Computed values

Task: estimate the AM05 result for Sn3Rh7 [C2/m, No. 12] (+3% strain applied along the [010] axis).
Answer: D(E) averaged from about 0.2 eV below to about 0.2 eV above E_F 0.774 states/eV per atom

Q: What does DFT (LDA) give for B19 PtV (at 10 GPa)?
A: The D(E) averaged from about 0.2 eV below to about 0.2 eV above E_F is 0.942 states/eV per atom and the mean Fermi speed is 3.270 10⁵ m/s.

Task: estimate the DFT-HSE06 result for SnY4Mg3 [R-3m, No. 166] (-1.6% strain applied along the [11-20] axis).
Answer: D(E) averaged from about 0.2 eV below to about 0.2 eV above E_F 0.526 states/eV per atom

Task: estimate the DFT-r2SCAN result for Zr2MoC2 [P4/mbm].
Answer: D(E) averaged from about 0.2 eV below to about 0.2 eV above E_F 0.247 states/eV per atom

Task: estimate the v2-sregTM result for Zr2PtPd [P21/m] (remark: doubtful).
Answer: D(E) averaged from about 0.2 eV below to about 0.2 eV above E_F 0.527 states/eV per atom

Task: estimate the DFT-PBEsol result for WCo6 [I4/mmm] (remark: doubtful).
Answer: D(E) averaged from about 0.2 eV below to about 0.2 eV above E_F 1.161 states/eV per atom

Task: estimate the DFT-r2SCAN result for ordered RhIn0.25Al0.75 [P4/mmm, No. 123].
Answer: D(E) averaged from about 0.2 eV below to about 0.2 eV above E_F 0.327 states/eV per atom

Q: What does DFT (LDA) give for ordered Hf2In0.5Ga0.5 [Cmmm, No. 65] (+1.2% strain applied along the [010] axis)?
A: The D(E) averaged from about 0.2 eV below to about 0.2 eV above E_F is 0.439 states/eV per atom.

Q: What does DFT (LDA) give for L12 Co3Ti [Pm-3m, No. 221]?
A: The D(E) averaged from about 0.2 eV below to about 0.2 eV above E_F is 1.411 states/eV per atom, the mean Fermi speed is 2.326 10⁵ m/s, the electron spin polarization in an energy window around E_F is -15.62 % and the max. atomic spin moment m_s is 0.174 μ_B.

Q: What does DFT-r2SCAN give for Pd2PtCo [I-4m2, No. 119]?
A: The D(E) averaged from about 0.2 eV below to about 0.2 eV above E_F is 1.052 states/eV per atom, the mean Fermi speed is 2.810 10⁵ m/s, the electron spin polarization in an energy window around E_F is -55.74 %, the G_VRH is 70.68 GPa, the Young's modulus (Voigt–Reuss–Hill average) is 189.2 GPa and the elastic stiffness coefficient c11 is 258.1 GPa.

Task: estimate the DFT-r2SCAN result for Al4CuNb5 [P4/mmm, No. 123] (+1.6% equibiaxial strain in (110)).
Answer: D(E) averaged from about 0.2 eV below to about 0.2 eV above E_F 0.536 states/eV per atom, E_strained − E_unstrained 1.438 meV atom⁻¹ and mean biaxial stress (tension positive) 1.090 GPa

Task: estimate the DFT (LDA) result for ordered Mg0.625Zn0.375 [Cmmm, No. 65] (at the lattice parameters of Mg5Au3).
Answer: D(E) averaged from about 0.2 eV below to about 0.2 eV above E_F 0.344 states/eV per atom

Task: estimate the BEEF-vdW result for PdNbNO [P4/nmm, No. 129] (at the lattice parameters of NbNiNO).
Answer: D(E) averaged from about 0.2 eV below to about 0.2 eV above E_F 0.390 states/eV per atom

Q: What does DFT-r2SCAN give for SnV3C [Cmcm, No. 63]?
A: The D(E) averaged from about 0.2 eV below to about 0.2 eV above E_F is 0.724 states/eV per atom.

Task: estimate the optB88-vdW result for NbB4 [Immm, No. 71].
Answer: D(E) averaged from about 0.2 eV below to about 0.2 eV above E_F 0.309 states/eV per atom

Task: estimate the DFT (LDA) result for VTi3N4 [Cmmm, No. 65] (-1.5% equibiaxial strain in (001)).
Answer: D(E) averaged from about 0.2 eV below to about 0.2 eV above E_F 0.472 states/eV per atom

Task: estimate the TM result for LaCdGa2Al4 [P4/mmm].
Answer: D(E) averaged from about 0.2 eV below to about 0.2 eV above E_F 0.353 states/eV per atom

Task: estimate the DFT-HSE06 result for FeNbBC [P4/nmm, No. 129].
Answer: D(E) averaged from about 0.2 eV below to about 0.2 eV above E_F 0.208 states/eV per atom, electron spin polarization in an energy window around E_F 2.34 % and max. atomic spin moment m_s 2.426 μ_B

In the lab, AlFe3 (Fm-3m) shows an ordered moment of 2.14 μB (D03, for Fe, the other Fe site, not Fe1).
Task: estimate the SCAN+rVV10 result for D03-ordered AlFe3.
Answer: D(E) averaged from about 0.2 eV below to about 0.2 eV above E_F 0.987 states/eV per atom, mean Fermi speed 2.875 10⁵ m/s, electron spin polarization in an energy window around E_F -64.40 % and max. atomic spin moment m_s 2.556 μ_B

Task: estimate the DFT (LDA) result for InZnPt2Mg2 [P-4m2, No. 115] (at 8 GPa).
Answer: D(E) averaged from about 0.2 eV below to about 0.2 eV above E_F 0.396 states/eV per atom

Q: What does DFT (LDA) give for ScGe2 [Cmcm] (+1.12% shear strain between [100] and [001])?
A: The D(E) averaged from about 0.2 eV below to about 0.2 eV above E_F is 0.371 states/eV per atom, the E_strained − E_unstrained is 0.692 meV atom⁻¹ and the σ_shear is 1.132 GPa.

Q: What does DFT-PBEsol give for Ag3Pt4Ni [P3m1, No. 156] (remark: doubtful)?
A: The D(E) averaged from about 0.2 eV below to about 0.2 eV above E_F is 1.110 states/eV per atom and the max. atomic spin moment m_s is 0.699 μ_B.

Task: estimate the WC result for PbAu6Sr2 [Fm-3m, No. 225].
Answer: D(E) averaged from about 0.2 eV below to about 0.2 eV above E_F 0.317 states/eV per atom

Q: What does DFT-HSE06 give for Al3Pu [Pm-3m, No. 221] (remark: not the ground state)?
A: The D(E) averaged from about 0.2 eV below to about 0.2 eV above E_F is 0.931 states/eV per atom, the electron spin polarization in an energy window around E_F is 59.87 %, the elastic stiffness coefficient c44 is 61.82 GPa and the max. atomic spin moment m_s is 4.838 μ_B.